vdW-DF3-opt2 run on orthorhombic TaNbRu [Fmm2] finished: formation energy referenced to the I4/mmm phases of Ta2Ru and Nb2Ru = -2.399 meV per atom
DFT-LDA run on TaNb3Ru2 [Amm2] finished: formation energy referenced to the I4/mmm phases of Ta2Ru and Nb2Ru = -0.980 meV per atom